| formula | space group | case | theory | density of states within about 0.4 eV of the Fermi level [states/eV per atom] |
|---|---|---|---|---|
| TaSiC2 | P3m1 | - | rev-vdW-DF2 | 0.250 |
| monoclinic Ti3Co4Al5 | Pm | - | r2SCAN meta-GGA | 0.686 |
| orthorhombic CoNiSi2 | Pmc21 | neutral V(Si) (next to 4 Co, 2 Ni and 2 Si), calculated in a cell of 32 atoms | DFT (PBE) | 0.437 |
| rhombohedral Hf3TiN4 | R-3m | C(N) (next to 6 Hf), doped with 6.25% carbon | DFT (PBEsol) | 0.325 |